DFT results

With r2SCAN+rVV10//rev-vdW-DF2, we obtain for the elementary step HCOOH* → CHOH* + O* on Ir(211) precovered with 1.6 cyclopentadienyl groups per nm² (supercell area of 1.82 nm²) (remark: the same calculation in rev-vdW-DF2 missed its lab check on clean surfaces' barriers; the clean surface's cell may differ in width) a difference in gas-referenced transition-state energy between the covered and clean surfaces (covered − clean) of 0.08 eV.

Calculations on the reaction RuCp2* → Ru(cyclo[CCHCHCHCH])(Cp)* + H* on Ru(0001) precovered with 3.8 CO per nm² (supercell area of 1.59 nm²) with RPBE//rev-vdW-DF2 yield a difference in gas-referenced transition-state energy between the covered and clean surfaces (covered − clean) of -0.03 eV.

Calculations on the reaction MoCp2Cl2* + O* → MoCpCl2* + cyclo[CH(O)CHCHCHCH]* on Mo(110) precovered with 9.1 O per nm² (supercell area of 1.75 nm²) with RPBE//rev-vdW-DF2 (remark: the barrier may be far too high, as the path may not begin at the reactant's lowest pose; the clean surface was searched harder than the layer; only an estimate, as no saddle converged; it binds differently on the clean surface; the clean surface's cell may differ in width; the clean surface's value is doubtful) yield a difference in gas-referenced transition-state energy between the covered and clean surfaces (covered − clean) of 2.05 eV.

With RPBE//rev-vdW-DF2, we obtain for the reaction Rh(MeCp)(chd)* → Rh(cyclo[C(CH2)CHCHCHCH])(chd)* + H* on Rh(211) precovered with 7.9 O per nm² (1.78 nm² cell, chd: 1,3-cyclohexadiene) (remark: the layer rearranges into a higher form than its reference, and a lower one may exist; it binds differently on the clean surface) a difference in gas-referenced transition-state energy between the covered and clean surfaces (covered − clean) of 2.21 eV.